Computed values

| compound | case | functional | remark | shortest Ni-N distance to the leaving ligand in the reactant [Å] | longest Ni-N distance to the leaving ligand in the reactant [Å] | total Wiberg-Mayer bond order to the leaving ligand | Bader charge on the leaving ligand in the reactant [e] | electronic dissociation energy to unrelaxed fragments [kJ/mol] |
|---|---|---|---|---|---|---|---|---|
| gas-phase reaction Ni(iPr-fmd)2 → Ni(iPr-fmd) + iPr-fmd | iPr-fmd: N,N'-diisopropylformamidinato | PBE0-D3(BJ) | a ground state's spin is unsure | 1.923 | 1.927 | 0.82 | -0.48 | 399 |